compound  space group  system  functional  bulk elastic modulus [GPa]
strontium metavanadate  C2/m  no spin  r²SCAN+rVV10  56
Gd2Os3Ir  P63/mmc  -  r²SCAN  214
Pd7TlB  F-43m  -  r²SCAN  161
BeAl2VO6  P212121  -  r²SCAN+U  232
Ti3V3Ge2B  P-62m  no spin  r²SCAN  171
ReB2-type WB2  P63/mmc  -  r²SCAN  323
Fe2RhPd  I4/mmm  -  r²SCAN  191
Ti2B2H3  R-3m  -  r²SCAN  215